{"formula": "Nb2MoO8", "sg": "Cmm2", "xc": "GGA-PBEsol", "effective mass of electrons [mₑ]": 1.24}
{"formula": "AuSiAs", "sg": "R3m", "xc": "GGA-PBEsol", "effective mass of electrons [mₑ]": 0.15}
{"formula": "BaCaCdP2", "sg": "Cmc21", "xc": "r2SCAN meta-GGA", "effective mass of electrons [mₑ]": 0.38}
{"formula": "Pb3S2Se", "sg": "C2/c", "xc": "HISS+SOC", "remark": "doubtful", "effective mass of electrons [mₑ]": 0.08}